First-principles data

r2SCAN gives Ar at the Σ3 (111)[1-10] symmetric tilt grain boundary in fcc Cu (most stable site, one solute atom per 0.66 nm²) a shortest Ar-Cu distance from the solute of 2.64 Å, a Bader charge of the Ar solute of -0.15 e and a Voronoi volume of the Ar solute of 13.3 Å³.